formula, case, method, remark, (−/0) defect level below the bottom of the conduction band [eV], (−/0) defect level above the top of the valence band [eV]
N occupying the oxygen site in a-InGaZnO4, "original O-site coordination: 1 Ga + 2 Zn at 1.83, 1.93 and 1.96 Å, respectively", HSE, "a learned potential made the glass; not checked against measurements, and a related check on crystals missed; a single hole may be bound too weakly; one site in one model", 0.66, 1.92